{"formula": "Au4Zn2Al", "sg": "#139", "case": "biaxial ε∥ = +2.4%, (001) plane", "xc": "GGA-PBEsol", "cell volume per atom [Å3/atom]": 16.8}
{"formula": "Fe7Pt", "sg": "#47", "xc": "DFT-LDA", "density of states N(E) averaged over approximately EF ± 0.2 eV [states/eV per atom]": 0.946, "spin polarization near EF [%]": -10.01, "maximum spin magnetic moment on a single atom [μ_B]": 2.678}
{"formula": "Pt3ZnPbSb", "sg": "P1", "xc": "vdW-DF2", "remark": "doubtful: it includes the strain energy of another functional's geometry", "total energy with respect to the Amm2-ordered phase [meV atom⁻¹]": -5.143}
{"formula": "SbSc3S4Te2", "sg": "#8", "xc": "HSE", "cell volume per atom [Å3/atom]": 33.8}
{"formula": "C5H5Br5", "sg": "#14", "case": "at 4 GPa", "xc": "v2-sregTM", "calculated min. direct gap [eV]": 3.592}
{"formula": "CaMg2S3", "sg": "#12", "xc": "HLE16", "remark": "doubtful", "me* [m₀]": 0.66}
{"formula": "Zr5Ti3Co2Ag6", "sg": "#107", "xc": "GGA-PBEsol", "cell volume per atom [Å3/atom]": 17.2}
{"formula": "Ca2PtAu", "sg": "#38", "xc": "GGA-PBEsol", "cell volume per atom [Å3/atom]": 23.2}
{"formula": "PtNiAg2Al6", "sg": "#38", "xc": "PET-OMat-S (machine-learned potential)", "cell volume per atom [Å3/atom]": 15.4}
{"formula": "CCl2F3I", "sg": "#64", "case": "uniaxially strained by -2.4% along [001]", "xc": "rev-vdW-DF2", "remark": "doubtful", "me* [m₀]": 4.07}
{"formula": "USb2", "sg": "#129", "case": "uniaxially strained by +0.5% along [100]", "xc": "SevenNet-0 (machine-learned potential)", "energy difference ΔE with respect to the unstrained lattice [meV atom⁻¹]": 0.047, "uniaxial stress (tension positive) [GPa]": 0.124}
{"formula": "BiIn2FeO6", "sg": "#146", "xc": "TASK", "remark": "not the ground state", "calculated E_gap [eV]": 1.66}
{"formula": "Fe2As2N3Br3", "sg": "#1", "xc": "rVV10", "net magnetic moment μ [μ_B/atom]": 0.00}
{"formula": "Y2InGa2N5", "sg": "#107", "xc": "r2SCAN+rVV10", "remark": "doubtful", "harmonic average of the effective mass of holes over crystal directions [m₀]": 0.883}
{"formula": "In2Al4As5Sb", "sg": "P3m1", "xc": "TASK", "calculated min. direct gap [eV]": 1.702}
{"formula": "Mg3Hg3Se4Te2", "sg": "#156", "case": "at 1 GPa", "xc": "r²SCAN", "volumetric strain [%]": -2.096}
{"formula": "In4AlSb5", "sg": "#8", "xc": "PET-OMat-S (machine-learned potential)", "E_f [eV per atom]": -0.11}
{"formula": "TiNbSi4", "sg": "F222", "case": "-3.6% uniaxial strain along [010]", "xc": "DFT-LDA", "calculated E_gap [eV]": 0.00}
{"formula": "Li2PdBr6", "sg": "#148", "xc": "r2SCAN+D3(BJ)", "calculated min. direct gap [eV]": 1.427}
{"formula": "Mg2Hf2Mn", "sg": "#139", "xc": "PBEsol+DMFT", "highest long-lived on-site d-electron moment in the paramagnetic (PM) phase [μ_B]": 0.143, "max. instantaneous d moment [μ_B]": 1.792, "QP mass enhancement": 1.084}
{"formula": "SiCoGe", "sg": "#62", "xc": "GGA-PBEsol", "E_f [eV per atom]": -0.19}
{"formula": "double perovskite Cs2KBiBr6", "xc": "r2SCAN0", "calculated E_gap [eV]": 5.24}
{"formula": "RbKCu4Cl4I2", "sg": "#6", "xc": "GGA-PBEsol", "remark": "doubtful", "harmonic average of the effective mass of holes over crystal directions [m₀]": 2.390}
{"formula": "CrPt4AuP", "sg": "#123", "xc": "GGA-PBEsol", "net magnetic moment μ [μ_B/atom]": 0.54}